compound & space group & theory & result \\
\hline
Ba3Pt2Sb3 & Cmcm & r2SCAN+rVV10 & calculated fundamental gap including spin–orbit effects 0.00 eV \\
C$_7$H$_{12}$N$_{12}$O$_4$S & #2 & r2SCAN+rVV10 & energy separation between the two highest valence bands 0.00 eV \\